Relaxed structures from a DFT study of interstitial Mo in ScAl7N8 (Cm)

They can include metastable forms and reference structures, such as a clean host or a free molecule. Learned potentials proposed many of the starting structures, and made any amorphous part.

A periodic cell (Al28MoN32Sc4, charge +3, net moment 3 μB), relaxed in HSE06 with forces of up to 0.17 eV/Å left:
65
Lattice="-5.0116 6.3218 5.4805 5.0116 6.3218 -5.4805 -5.0257 6.3218 -5.484" pbc="T T T"
Al -0.144 11.242 -8.085
N -0.55 9.482 -7.505
Al -2.503 9.482 -7.32
Al -2.48 12.711 -7.276
N -0.568 12.755 -7.233
N -2.947 6.312 -5.474
N 2.006 6.361 -5.484
N -2.999 9.482 -5.481
Sc 0.014 9.482 -5.487
N 2.066 9.482 -5.473
Sc -5.011 12.677 -5.476
N -2.947 12.652 -5.474
Sc -5.011 18.93 -5.476
Al 0.086 6.344 -5.429
Al -4.96 9.482 -5.444
N -2.641 15.804 -5.373
Al -2.456 7.884 -4.572
Al -2.456 11.08 -4.572
Al -2.246 14.094 -4.564
N -0.576 7.82 -4.525
Al 2.568 7.938 -4.522
N -5.59 7.971 -4.522
N -5.59 10.993 -4.522
N -0.576 11.144 -4.525
N -5.667 14.34 -4.456
N -5.667 17.268 -4.456
Mo -4.159 15.804 -3.913
N -3.111 4.703 -2.778
Al -4.999 7.938 -2.767
N -3.11 7.868 -2.78
Al 0.016 7.889 -2.758
Al -4.999 11.026 -2.767
N -3.11 11.096 -2.78
Al 0.016 11.076 -2.758
N -3.111 14.261 -2.778
Al 0.081 4.768 -2.667
N 1.988 4.779 -2.67
N 1.924 7.919 -2.711
Al -5.156 14.043 -2.604
N -5.595 9.482 -1.959
Al -2.584 9.482 -2.027
Al -2.496 6.333 -1.853
N -0.621 6.329 -1.92
N -0.659 9.482 -1.939
Al -2.496 12.631 -1.853
N -0.621 12.635 -1.92
Al -2.369 3.16 -1.75
N -0.491 3.16 -1.811
Al -7.493 9.482 -1.818
N -5.579 12.531 -1.752
Al -7.492 12.575 -1.796
Al -0.938 9.482 -0.147
N -3.005 6.282 -0.004
Sc -5.053 9.482 -0.015
N -2.852 9.482 -0.043
Al -4.926 6.299 0.051
Al -7.257 11.192 0.917
Al -2.444 4.704 0.959
N -5.414 7.784 1.032
Al -2.593 7.829 0.992
Al -2.593 11.135 0.992
N -5.414 11.18 1.032
N -3.087 4.723 2.769
Al -4.931 7.874 2.813
N -3.023 7.863 2.81

A periodic cell (Al28MoN32Sc4, charge -2), relaxed in HSE06 with forces of up to 0.36 eV/Å left:
65
Lattice="-5.0116 6.3218 5.4805 5.0116 6.3218 -5.4805 -5.0257 6.3218 -5.484" pbc="T T T"
Al -0.026 11.105 -8.32
N -0.504 9.457 -7.576
Al 2.185 9.457 -7.583
Al -2.487 9.457 -7.325
Al -2.415 12.623 -7.309
N -0.522 12.658 -7.341
Al -2.523 15.78 -7.258
N 2.038 9.458 -5.601
Sc -4.897 6.593 -5.458
Sc -0.146 9.458 -5.522
Sc -4.898 12.323 -5.458
N -2.816 12.646 -5.486
N -2.231 9.458 -5.444
Al -4.999 15.779 -5.443
N -3.051 15.78 -5.417
Mo -4.089 9.458 -4.878
N -5.575 14.183 -4.613
N -5.573 17.375 -4.613
Al -2.268 7.738 -4.455
Al 2.321 7.834 -4.471
Al -2.269 11.177 -4.456
Al -2.434 14.195 -4.549
N -0.387 7.72 -4.44
N -5.896 8.023 -4.413
N -5.896 10.892 -4.414
N -0.387 11.196 -4.44
N 1.976 4.729 -2.759
N -3.173 4.815 -2.809
Al -4.987 8.006 -2.779
Al -4.987 10.909 -2.779
Al -5.038 14.132 -2.841
N -3.173 14.1 -2.81
Al 0.013 4.687 -2.701
N -3 7.872 -2.663
N -3 11.046 -2.664
Al 0.028 7.823 -2.633
N 1.896 7.869 -2.628
Al 0.029 11.093 -2.632
N -0.973 3.137 -2.231
N -0.624 6.242 -1.874
N -5.533 12.578 -1.862
N -0.624 12.674 -1.875
Al -2.505 6.274 -1.804
N -5.669 9.458 -1.809
Al -2.405 9.459 -1.806
N -0.512 9.458 -1.81
Al -7.426 12.615 -1.827
Al -2.505 12.643 -1.803
Al -1.057 3.137 -0.36
Al -4.98 6.348 -0.011
N -3.077 6.316 0.002
N -2.903 9.458 0.011
N -7.826 12.591 -0.005
Al -4.979 12.568 -0.011
N -3.076 12.598 0.003
Sc -4.967 9.457 0.063
Al -2.418 7.865 0.901
Al -7.443 11.043 0.933
Al -2.416 11.051 0.903
Al -2.691 4.759 1.01
N -5.569 7.784 0.987
N -5.567 11.131 0.986
N -3.037 7.863 2.721
Al -4.999 7.908 2.78
N -3.115 4.726 2.853

A periodic cell (Al28MoN32Sc4, charge -1, net moment 3 μB), relaxed in HSE06 with forces of up to 0.17 eV/Å left:
65
Lattice="-5.0116 6.3218 5.4805 5.0116 6.3218 -5.4805 -5.0257 6.3218 -5.484" pbc="T T T"
Al -0.041 11.038 -8.158
Al -2.538 9.482 -7.253
N -0.657 9.482 -7.309
Al -2.441 12.654 -7.291
N -0.541 12.653 -7.293
N 1.928 6.342 -5.457
N -2.844 6.375 -5.483
N 2.1 9.482 -5.456
N -2.844 12.589 -5.483
Al 0.024 6.362 -5.448
Al -5.016 9.482 -5.43
N -3.067 9.482 -5.416
Sc 0.043 9.482 -5.423
Al 0.024 12.602 -5.448
Sc -4.92 12.87 -5.419
Sc -4.92 18.738 -5.419
Mo -4.04 15.804 -4.655
N -5.584 7.898 -4.573
Al 2.579 7.893 -4.554
N -5.584 11.066 -4.573
N -0.572 7.824 -4.483
Al -2.447 7.908 -4.545
Al -2.447 11.055 -4.545
N -0.572 11.139 -4.483
Al -2.285 14.076 -4.507
N -5.87 14.341 -4.374
N -5.87 17.266 -4.374
N -3.142 7.825 -2.784
Al -5.011 7.859 -2.811
Al -5.01 11.105 -2.811
N -3.142 11.139 -2.784
N -3.069 4.749 -2.667
Al -0.001 7.916 -2.711
N 1.946 7.901 -2.731
Al -0.001 11.048 -2.711
Al -5.053 14.248 -2.678
N -3.069 14.215 -2.667
Al 0.017 4.791 -2.611
N 1.89 4.756 -2.612
N -5.499 9.482 -2.08
N -0.867 9.482 -2.083
Al -2.744 9.482 -2.039
Al -7.419 9.482 -1.891
Al -2.439 3.16 -1.806
N -0.541 3.16 -1.793
Al -2.512 6.336 -1.793
N -0.627 6.377 -1.843
Al -7.453 12.631 -1.81
N -5.553 12.633 -1.813
Al -2.512 12.628 -1.793
N -0.627 12.587 -1.843
Al -1.016 9.482 -0.215
N -2.952 9.482 -0.072
N -3.084 6.3 0.023
N -7.269 9.482 -0.038
Sc -5.186 9.482 -0.025
Al -2.433 4.749 0.926
Al -2.69 7.852 1.035
Al -2.69 11.112 1.035
Al -7.296 11.21 0.974
N -5.419 7.747 1.074
N -5.42 11.217 1.074
N -3.066 4.741 2.75
Al -4.995 7.851 2.869
N -3.121 7.886 2.868

A periodic cell (Al28MoN32Sc4, charge +6), relaxed in DD-RSH-CAM with forces of up to 0.24 eV/Å left:
65
Lattice="-5.0116 6.3218 5.4805 5.0116 6.3218 -5.4805 -5.0257 6.3218 -5.484" pbc="T T T"
Al -0.744 10.985 -8.15
N -0.678 9.361 -7.387
Al -2.536 9.287 -7.266
N -0.57 12.619 -7.315
Al -2.468 12.734 -7.256
Sc -0.051 9.398 -5.479
N -3.108 9.463 -5.491
N 2.018 9.453 -5.537
N -3.021 12.624 -5.499
N -2.759 15.732 -5.494
Al -5.039 9.468 -5.448
Al -0.032 12.552 -5.45
Al -2.672 7.965 -4.569
Al -2.507 11.048 -4.589
N -0.722 7.606 -4.51
N -5.6 7.978 -4.507
Al 2.558 7.985 -4.532
N -5.658 10.964 -4.549
N -0.635 11.057 -4.535
Al -2.415 14.081 -4.517
N -5.76 14.213 -4.493
N -5.267 17.142 -4.499
Al -1.326 5.971 -3.811
N -2.78 4.719 -2.875
N -3.115 7.814 -2.761
Al -5.026 7.859 -2.756
N 1.893 7.88 -2.76
Al -5.024 11.003 -2.808
N -3.141 11.02 -2.801
Al -0.006 11.022 -2.776
Al -5.017 14.205 -2.8
N -3.104 14.227 -2.781
N 2.198 4.699 -2.68
Al 0.023 7.918 -2.711
Al 0.274 4.599 -2.551
N -0.685 6.225 -2.06
N -5.616 9.435 -1.972
Al -7.485 9.455 -1.954
Al -2.568 9.463 -1.964
Al -2.519 12.596 -2.01
N -0.655 12.576 -2.01
N -0.653 9.437 -1.88
Al -7.446 12.531 -1.873
N -5.541 12.595 -1.859
Al -2.373 3.049 -1.826
N -0.472 3.082 -1.824
Al -2.661 6.332 -1.705
Al -4.761 12.708 -0.198
Sc -0.511 12.622 -0.057
N -2.838 12.672 -0.064
N -3.12 6.244 0.043
Sc -0.065 6.305 -0.025
Sc -5.136 9.429 -0.029
Al -0.849 9.363 -0.037
N -2.852 9.453 -0.013
N -7.978 12.454 0.113
Al -2.503 4.671 0.925
Mo -8.392 10.819 0.895
Al -3.063 11.073 0.92
N -5.559 7.753 0.968
Al -2.606 7.77 1.021
N -4.996 11.222 1.031
N -3.106 4.688 2.748
Al -4.986 7.797 2.738
N -3.115 7.768 2.819

A periodic cell (Al28MoN32Sc4, charge +4), relaxed in DD-RSH-CAM with forces of up to 0.11 eV/Å left:
65
Lattice="-5.0116 6.3218 5.4805 5.0116 6.3218 -5.4805 -5.0257 6.3218 -5.484" pbc="T T T"
Al -0.129 11.194 -8.078
N -0.564 9.482 -7.455
Al -2.498 9.482 -7.306
Al -2.466 12.692 -7.278
N -0.555 12.729 -7.239
N -2.96 6.337 -5.478
N 2.014 6.342 -5.471
N -3.022 9.482 -5.477
Sc 0.002 9.482 -5.461
N 2.06 9.482 -5.477
N -2.96 12.627 -5.478
Sc -5.027 12.662 -5.477
Sc -5.028 18.946 -5.478
Al 0.089 6.343 -5.434
Al -4.982 9.482 -5.441
N -2.765 15.804 -5.377
Al -2.466 7.909 -4.572
Al -2.466 11.055 -4.572
N -0.587 7.801 -4.514
Al 2.565 7.938 -4.531
N -5.601 7.973 -4.51
N -5.601 10.991 -4.51
N -0.587 11.163 -4.514
Al -2.229 13.948 -4.479
N -5.603 14.376 -4.441
N -5.603 17.231 -4.441
Mo -4.025 15.804 -4.128
N -3.145 4.669 -2.796
Al -5.006 7.929 -2.761
N -3.117 7.874 -2.775
Al 0.004 7.877 -2.753
Al -5.006 11.035 -2.761
N -3.118 11.09 -2.775
Al 0.004 11.087 -2.754
N -3.145 14.295 -2.796
Al 0.081 4.757 -2.672
N 1.986 4.772 -2.675
N 1.919 7.904 -2.71
Al -5.142 14.092 -2.598
Al -2.565 9.482 -2.035
N -0.645 6.312 -1.929
Al -7.477 9.482 -1.933
N -5.61 9.482 -1.931
N -0.655 9.482 -1.934
N -0.646 12.653 -1.929
Al -2.383 3.16 -1.762
N -0.501 3.16 -1.816
Al -2.515 6.348 -1.836
Al -7.478 12.593 -1.798
N -5.567 12.556 -1.758
Al -2.515 12.616 -1.836
Al -0.928 9.482 -0.142
Al -4.923 6.299 0.046
N -2.997 6.3 0.009
Sc -4.969 9.482 -0.017
N -2.819 9.482 -0.036
Al -2.447 4.705 0.95
N -5.439 7.803 1.015
Al -2.56 7.835 1.01
Al -2.56 11.129 1.01
N -5.439 11.161 1.015
Al -7.241 11.337 1.001
N -3.093 4.738 2.77
Al -4.931 7.885 2.808
N -3.026 7.871 2.805

A periodic cell (Al28MoN32Sc4, charge +2, net moment 2 μB), relaxed in DD-RSH-CAM:
65
Lattice="-5.0116 6.3218 5.4805 5.0116 6.3218 -5.4805 -5.0257 6.3218 -5.484" pbc="T T T"
Al -0.119 11.244 -8.119
N -0.56 9.482 -7.515
Al -2.508 9.482 -7.331
Al -2.486 12.7 -7.279
N -0.578 12.746 -7.238
N -2.949 6.315 -5.472
N 1.979 6.364 -5.484
Al -4.987 9.482 -5.456
N -3.018 9.482 -5.487
Sc -0.003 9.482 -5.504
N 2.051 9.482 -5.487
N -2.949 12.648 -5.472
Sc -5.019 12.677 -5.473
Sc -5.02 18.93 -5.473
Al 0.064 6.349 -5.431
N -2.588 15.804 -5.389
Al -2.468 7.89 -4.568
Al -2.468 11.074 -4.568
N -0.589 7.827 -4.519
Al 2.553 7.939 -4.533
N -5.605 7.976 -4.523
N -5.605 10.987 -4.523
N -0.589 11.137 -4.519
Al -2.269 14.097 -4.549
N -5.722 14.286 -4.443
N -5.722 17.322 -4.443
Mo -4.176 15.804 -3.953
N -3.108 4.737 -2.766
Al -5.009 7.938 -2.769
N -3.121 7.878 -2.776
Al 0.001 7.895 -2.751
Al -5.009 11.026 -2.769
N -3.121 11.085 -2.776
Al 0.001 11.069 -2.751
N -3.108 14.227 -2.766
Al 0.053 4.774 -2.669
N 1.952 4.777 -2.665
N 1.915 7.916 -2.714
Al -5.131 14.041 -2.638
N -5.597 9.482 -1.964
Al -2.589 9.482 -1.996
Al -2.511 6.332 -1.852
N -0.636 6.339 -1.916
N -0.675 9.482 -1.923
Al -2.511 12.631 -1.853
N -0.636 12.625 -1.916
Al -2.415 3.16 -1.793
N -0.522 3.16 -1.821
Al -7.492 9.482 -1.825
N -5.589 12.54 -1.758
Al -7.498 12.586 -1.798
Al -0.903 9.482 -0.105
Al -4.947 6.293 0.049
N -3.033 6.278 -0.003
Sc -5.095 9.482 -0.002
N -2.858 9.482 -0.033
Al -2.458 4.702 0.947
Al -7.281 11.189 0.931
N -5.434 7.77 1.033
Al -2.605 7.823 0.997
Al -2.604 11.14 0.997
N -5.435 11.194 1.033
N -3.097 4.725 2.766
Al -4.959 7.868 2.811
N -3.06 7.865 2.816

A periodic cell (Al28MoN32Sc4, charge +1, net moment 1 μB), relaxed in DD-RSH-CAM:
65
Lattice="-5.0116 6.3218 5.4805 5.0116 6.3218 -5.4805 -5.0257 6.3218 -5.484" pbc="T T T"
Al -0.101 11.222 -8.136
N -0.576 9.482 -7.497
Al -2.511 9.482 -7.328
Al -2.481 12.693 -7.285
N -0.574 12.735 -7.254
N -2.932 6.318 -5.477
N 1.96 6.363 -5.481
Al -4.988 9.482 -5.457
N -3.022 9.482 -5.481
Sc 0.005 9.482 -5.51
N 2.06 9.482 -5.48
N -2.932 12.646 -5.477
Sc -5.004 12.702 -5.466
Sc -5.004 18.905 -5.466
Al 0.047 6.35 -5.434
Al -2.463 7.887 -4.566
Al -2.463 11.076 -4.566
Al -2.308 14.133 -4.556
N -0.587 7.835 -4.513
Al 2.557 7.93 -4.541
N -5.6 7.967 -4.533
N -5.6 10.996 -4.533
N -0.587 11.129 -4.513
N -5.763 14.267 -4.447
N -5.763 17.34 -4.447
Mo -4.166 15.804 -3.912
Al -4.998 7.929 -2.779
N -3.113 7.88 -2.775
Al -4.998 11.035 -2.779
N -3.113 11.084 -2.775
N -3.078 4.755 -2.735
Al 0.038 4.779 -2.669
N 1.933 4.774 -2.66
Al 0.004 7.899 -2.745
N 1.92 7.915 -2.722
Al 0.004 11.065 -2.745
Al -5.112 14.064 -2.656
N -3.078 14.209 -2.735
N -5.572 9.482 -1.997
Al -2.593 9.482 -1.976
N -0.629 6.35 -1.904
N -0.674 9.482 -1.914
N -0.629 12.614 -1.904
Al -2.417 3.16 -1.795
N -0.523 3.16 -1.817
Al -2.506 6.332 -1.846
Al -7.469 9.482 -1.841
Al -7.493 12.593 -1.804
N -5.586 12.551 -1.773
Al -2.506 12.632 -1.845
Al -0.892 9.482 -0.082
Al -4.964 6.292 0.046
N -3.052 6.279 -0.001
N -7.501 9.482 0.038
Sc -5.159 9.482 -0.005
N -2.875 9.482 -0.03
Al -2.455 4.712 0.94
Al -7.319 11.153 0.924
N -5.45 7.76 1.037
Al -2.622 7.826 0.995
Al -2.622 11.137 0.995
N -5.45 11.204 1.037
N -3.091 4.727 2.758
Al -4.974 7.862 2.811
N -3.079 7.868 2.821

A periodic cell (Al28MoN32Sc4), relaxed in DD-RSH-CAM with forces of up to 0.19 eV/Å left:
65
Lattice="-5.0116 6.3218 5.4805 5.0116 6.3218 -5.4805 -5.0257 6.3218 -5.484" pbc="T T T"
Al -0.083 11.209 -8.131
N -0.586 9.482 -7.478
Al -2.516 9.482 -7.323
Al -2.477 12.689 -7.287
N -0.573 12.734 -7.257
N -2.906 6.318 -5.477
N 1.944 6.357 -5.48
Al -4.996 9.482 -5.461
N -3.028 9.482 -5.474
Sc 0.013 9.482 -5.506
N 2.068 9.482 -5.484
N -2.906 12.646 -5.477
Al 0.035 6.343 -5.433
Sc -4.982 12.758 -5.45
Sc -4.982 18.849 -5.45
N -5.592 7.949 -4.551
Al -2.461 7.886 -4.566
Al 2.564 7.918 -4.554
N -5.592 11.015 -4.551
Al -2.461 11.078 -4.566
Al -2.323 14.162 -4.558
N -0.585 7.835 -4.516
N -0.585 11.129 -4.516
N -5.812 14.249 -4.408
N -5.812 17.358 -4.408
Mo -4.177 15.804 -3.934
Al -4.993 7.92 -2.792
N -3.112 7.877 -2.778
Al -4.993 11.044 -2.792
N -3.112 11.087 -2.778
N -3.073 4.773 -2.717
Al 0.024 4.785 -2.655
Al 0.003 7.904 -2.748
N 1.924 7.913 -2.733
Al 0.003 11.06 -2.748
Al -5.094 14.076 -2.65
N -3.073 14.191 -2.717
N 1.912 4.772 -2.645
N -5.551 9.482 -2.032
Al -2.602 9.482 -1.966
N -0.625 6.366 -1.889
Al -7.451 9.482 -1.858
N -0.699 9.482 -1.949
N -0.625 12.598 -1.889
Al -2.434 3.16 -1.821
N -0.538 3.16 -1.816
Al -2.504 6.337 -1.837
Al -7.489 12.597 -1.806
N -5.584 12.552 -1.776
Al -2.504 12.626 -1.837
Al -0.828 9.482 -0.091
Al -4.977 6.299 0.048
N -3.068 6.285 0.001
N -7.406 9.482 -0.008
Sc -5.19 9.482 -0.013
N -2.88 9.482 -0.036
Al -2.448 4.723 0.926
Al -7.335 11.124 0.922
Al -2.639 7.841 1.001
Al -2.639 11.122 1.001
N -5.452 7.759 1.052
N -5.452 11.205 1.052
N -3.087 4.729 2.748
Al -4.987 7.857 2.825
N -3.099 7.87 2.835

A periodic cell (Al28MoN32Sc4, charge -1, net moment 1 μB), relaxed in DD-RSH-CAM with forces of up to 0.18 eV/Å left:
65
Lattice="-5.0116 6.3218 5.4805 5.0116 6.3218 -5.4805 -5.0257 6.3218 -5.484" pbc="T T T"
Al -0.088 11.072 -8.128
Al -2.558 9.482 -7.26
N -0.68 9.482 -7.297
Al -2.452 12.658 -7.298
N -0.549 12.673 -7.282
N -2.856 6.364 -5.497
N 1.938 6.358 -5.479
N 2.102 9.482 -5.474
N -2.856 12.6 -5.497
Al 0.035 6.363 -5.445
Al -5.019 9.482 -5.435
N -3.077 9.482 -5.423
Sc 0.04 9.482 -5.422
Sc -4.934 12.87 -5.427
Sc -4.934 18.737 -5.427
N -5.584 7.906 -4.563
Al -2.458 7.9 -4.555
Al 2.584 7.902 -4.55
N -5.584 11.058 -4.563
Al -2.458 11.063 -4.555
Al -2.282 14.111 -4.591
N -0.582 7.824 -4.49
N -0.582 11.14 -4.49
N -5.858 14.319 -4.365
N -5.858 17.289 -4.365
Mo -4.091 15.804 -4.258
N -3.139 7.842 -2.784
Al -5.009 7.883 -2.803
Al -5.009 11.081 -2.803
N -3.139 11.122 -2.784
N -3.08 4.727 -2.735
Al -0.004 7.906 -2.724
N 1.937 7.909 -2.721
Al -0.004 11.058 -2.724
N -3.08 14.237 -2.735
Al 0.019 4.795 -2.634
N 1.893 4.76 -2.633
Al -5.1 14.213 -2.648
N -5.531 9.482 -2.057
N -0.817 9.482 -2.062
Al -2.685 9.482 -2.01
N -0.636 6.368 -1.86
N -0.636 12.595 -1.86
Al -2.428 3.16 -1.821
N -0.538 3.16 -1.807
Al -2.517 6.321 -1.833
Al -7.452 9.482 -1.823
Al -7.463 12.628 -1.818
N -5.561 12.613 -1.802
Al -2.517 12.643 -1.833
Al -0.875 9.482 -0.198
N -2.911 9.482 -0.07
Al -4.976 6.279 0.036
N -3.073 6.284 0.002
N -7.267 9.482 0.025
Sc -5.178 9.482 -0.015
Al -2.428 4.74 0.93
Al -7.294 11.175 0.89
Al -2.668 7.858 1.009
Al -2.668 11.106 1.009
N -5.415 7.737 1.059
N -5.415 11.227 1.059
N -3.075 4.733 2.759
Al -4.992 7.847 2.847
N -3.119 7.882 2.848

A periodic cell (Al28MoN32Sc4, charge -2, net moment 2 μB), relaxed in DD-RSH-CAM with forces of up to 0.34 eV/Å left:
65
Lattice="-5.0116 6.3218 5.4805 5.0116 6.3218 -5.4805 -5.0257 6.3218 -5.484" pbc="T T T"
Al -0.006 11.094 -8.319
N -0.478 9.456 -7.592
Al 2.232 9.463 -7.562
Al -2.433 9.449 -7.351
Al -2.425 12.617 -7.309
N -0.531 12.638 -7.326
Al -2.547 15.78 -7.258
N 2.053 9.456 -5.591
N -2.213 9.477 -5.51
Sc -0.169 9.46 -5.527
N -2.826 12.663 -5.501
Sc -4.873 6.564 -5.444
Sc -4.909 12.38 -5.441
Al -5.009 15.785 -5.443
N -3.068 15.774 -5.418
Mo -4.091 9.402 -4.724
N -5.579 14.196 -4.601
Al -2.433 14.195 -4.556
N -5.581 17.373 -4.598
Al -2.292 7.749 -4.543
Al 2.332 7.831 -4.475
Al -2.291 11.149 -4.528
N -0.408 7.713 -4.438
N -5.882 8.004 -4.397
N -5.889 10.921 -4.423
N -0.397 11.204 -4.431
N -3.155 4.81 -2.814
Al -5 10.915 -2.761
Al -5.011 14.141 -2.838
N -3.147 14.115 -2.807
Al 0.001 4.707 -2.731
N 1.958 4.719 -2.747
N -3.039 7.883 -2.681
Al -5.034 7.972 -2.718
N -3.007 11.044 -2.682
Al 0.022 7.824 -2.648
N 1.892 7.863 -2.638
Al 0.022 11.1 -2.64
N -0.923 3.156 -2.172
N -0.625 6.247 -1.869
N -5.524 12.586 -1.868
N -0.616 12.679 -1.863
Al -2.512 6.291 -1.82
N -5.699 9.459 -1.793
Al -2.412 9.46 -1.823
N -0.517 9.458 -1.813
Al -7.418 12.605 -1.843
Al -2.498 12.633 -1.813
Al -1.036 3.145 -0.302
Al -4.984 6.345 0.011
N -3.081 6.324 -0.003
N -2.896 9.461 0.007
N -7.809 12.55 -0.038
Al -4.985 12.574 -0.009
N -3.08 12.596 0.001
Sc -4.957 9.457 0.06
Al -2.421 7.869 0.904
Al -7.441 11.032 0.918
Al -2.421 11.051 0.907
Al -2.692 4.761 1.003
N -5.572 7.794 0.994
N -5.568 11.125 0.978
N -3.038 7.865 2.722
N -3.12 4.722 2.839
Al -4.998 7.908 2.781

A periodic cell (Al28MoN32Sc4, charge -3, net moment 3 μB), relaxed in DD-RSH-CAM with forces of up to 0.25 eV/Å left:
65
Lattice="-5.0116 6.3218 5.4805 5.0116 6.3218 -5.4805 -5.0257 6.3218 -5.484" pbc="T T T"
Al 0.005 11.083 -8.19
Al -2.575 9.569 -7.26
N -0.749 9.608 -7.348
Al -2.469 12.686 -7.306
N -0.529 12.715 -7.314
N -3.29 16.202 -5.715
N -3.046 12.461 -5.578
Sc -5.023 6.327 -5.45
Sc 0.098 9.636 -5.528
N 1.96 6.329 -5.424
N -2.968 6.385 -5.422
Al 0.021 6.359 -5.449
N -3.116 9.45 -5.429
Al -5.033 9.498 -5.434
N 2.196 9.527 -5.446
Al 2.552 7.931 -4.556
Al -2.447 7.931 -4.54
N -0.565 7.913 -4.536
N -5.604 7.998 -4.482
Al -2.685 10.998 -4.507
N -0.778 11.3 -4.468
Al -1.39 13.151 -4.53
N -5.702 17.375 -4.451
N -5.499 10.992 -4.433
N -5.66 14.446 -4.437
Mo -3.151 14.543 -4.324
Al 0.046 4.812 -2.763
Al 0.043 7.969 -2.78
N -3.087 4.843 -2.715
N 1.913 4.793 -2.733
N 1.934 7.947 -2.748
Al -5.003 7.968 -2.723
N -3.084 7.965 -2.728
N -3.141 11.073 -2.662
Al -0.019 11.14 -2.744
Al -5.019 11.073 -2.648
Al -5.208 14.315 -2.607
N -3.416 14.327 -2.196
N -0.523 6.401 -2.013
Al -2.418 3.2 -1.893
Al -2.356 6.387 -1.948
N -5.686 9.504 -1.9
N -0.62 9.539 -1.874
Al -7.578 9.552 -1.882
Al -2.571 12.74 -1.857
N -0.634 12.697 -1.905
N -0.477 3.214 -1.818
Al -2.522 9.524 -1.775
N -5.644 12.629 -1.779
Al -7.509 12.652 -1.768
Al -4.462 6.039 -0.231
N -2.587 6.299 -0.094
Sc -0.097 6.428 0.026
N -3.048 9.531 0.007
Al -0.116 9.612 -0.003
Sc -5.322 9.323 0.12
Al -2.324 4.729 0.932
N -4.67 7.496 0.936
Al -2.543 11.06 0.946
Al -2.687 7.935 0.959
Al -7.501 11.074 0.953
N -5.603 11.18 0.968
N -3.117 4.831 2.656
Al -4.901 7.915 2.784
N -3.006 7.942 2.904

A periodic cell (Al28MoN32Sc4, charge -4), relaxed in DD-RSH-CAM with forces of up to 0.25 eV/Å left:
65
Lattice="-5.0116 6.3218 5.4805 5.0116 6.3218 -5.4805 -5.0257 6.3218 -5.484" pbc="T T T"
Al -0.014 10.996 -8.289
N -0.838 9.6 -7.375
Al -2.38 12.573 -7.434
N -0.468 12.625 -7.388
Al -2.658 9.538 -7.28
Sc 0.255 9.347 -5.67
N -2.735 12.178 -5.725
N -3.334 16.386 -5.721
Al 0.078 6.37 -5.477
N 1.992 6.333 -5.436
N -2.968 6.433 -5.436
N -3.088 9.39 -5.408
Al -4.984 9.541 -5.374
N 2.302 9.593 -5.346
Sc -4.698 12.853 -5.339
Al -1.943 13.504 -4.715
Al -2.37 10.864 -4.554
N -0.472 10.992 -4.562
Al -2.428 7.911 -4.518
N -0.54 7.863 -4.51
Al 2.61 7.936 -4.529
N -5.56 7.991 -4.471
N -5.462 11.101 -4.458
N -5.758 14.44 -4.481
N -5.747 17.363 -4.515
Mo -3.295 15.05 -3.947
N 1.884 4.757 -2.811
Al 0.035 11.096 -2.781
N -3.102 4.791 -2.706
Al 0.034 4.841 -2.711
Al -4.958 7.929 -2.713
N -3.049 7.927 -2.705
Al 0.047 7.924 -2.74
N 1.957 7.912 -2.716
N -3.067 11.049 -2.726
Al -4.967 11.066 -2.692
Al -5.255 14.281 -2.641
N -0.661 12.66 -1.955
Al -2.612 12.852 -1.983
N -0.527 6.397 -1.857
N -5.669 9.488 -1.909
N -0.603 9.506 -1.878
Al -2.303 3.184 -1.785
Al -2.395 6.349 -1.838
Al -2.505 9.511 -1.793
Al -7.58 9.556 -1.838
N -5.646 12.598 -1.79
Al -7.527 12.656 -1.782
N -3.595 14.476 -1.81
N -0.388 3.236 -1.746
Al -4.744 6.088 -0.114
N -2.881 6.272 -0.043
N -3.113 9.501 -0.023
Al -0.105 9.59 -0.037
Sc -0.008 12.631 -0.019
Sc -5.322 9.419 0.122
N -5.119 7.528 0.868
Al -2.62 7.938 0.929
Al -2.57 11.044 0.892
Al -7.454 11.174 0.94
Al -2.295 4.816 0.985
N -5.578 11.259 1.004
N -3.073 4.831 2.702
Al -5.065 7.905 2.704
N -3.112 7.907 2.801

A periodic cell (Al28MoN32Sc4, charge +4, net moment 2 μB), relaxed in DD-RSH-CAM with forces of up to 0.13 eV/Å left:
65
Lattice="-5.0116 6.3218 5.4805 5.0116 6.3218 -5.4805 -5.0257 6.3218 -5.484" pbc="T T T"
Al -0.169 11.222 -8.074
N -0.55 9.482 -7.484
Al -2.508 9.482 -7.311
Al -2.479 12.705 -7.277
N -0.565 12.745 -7.236
N -2.958 6.319 -5.478
N 2.016 6.348 -5.477
N -3.002 9.482 -5.477
Sc 0.007 9.482 -5.469
N 2.064 9.482 -5.468
N -2.958 12.645 -5.478
Sc -5.022 12.667 -5.48
Sc -5.022 18.941 -5.48
Al 0.088 6.338 -5.43
Al -4.962 9.482 -5.435
N -2.774 15.804 -5.337
Al -2.458 7.889 -4.574
Al -2.458 11.075 -4.574
Al -2.244 14.046 -4.556
N -0.579 7.804 -4.523
Al 2.568 7.94 -4.519
N -5.594 7.972 -4.513
N -5.595 10.992 -4.513
N -0.579 11.159 -4.523
N -5.611 14.388 -4.458
N -5.611 17.219 -4.458
Mo -4.096 15.804 -3.926
N -3.129 4.674 -2.793
Al -5.008 7.939 -2.761
N -3.118 7.871 -2.78
Al 0.011 7.878 -2.762
Al -5.008 11.025 -2.761
N -3.118 11.093 -2.78
Al 0.011 11.086 -2.762
N -3.129 14.29 -2.793
Al 0.081 4.764 -2.68
N 1.995 4.775 -2.678
N 1.92 7.913 -2.706
Al -5.181 14.064 -2.594
Al -2.568 9.482 -2.047
N -0.655 9.482 -1.951
N -0.633 6.317 -1.928
Al -7.495 9.482 -1.86
N -5.614 9.482 -1.929
N -0.633 12.647 -1.928
N -0.481 3.16 -1.811
Al -2.502 6.345 -1.847
N -5.577 12.54 -1.756
Al -7.491 12.58 -1.796
Al -2.502 12.619 -1.847
Al -2.349 3.16 -1.728
Al -0.934 9.482 -0.171
N -2.995 6.294 0.004
Sc -4.97 9.482 -0.019
N -2.818 9.482 -0.041
Al -4.924 6.304 0.05
Al -7.256 11.24 0.924
Al -2.443 4.703 0.961
N -5.433 7.805 1.014
Al -2.568 7.831 0.998
Al -2.568 11.133 0.999
N -5.433 11.159 1.014
N -3.092 4.729 2.775
Al -4.93 7.878 2.801
N -3.016 7.867 2.802
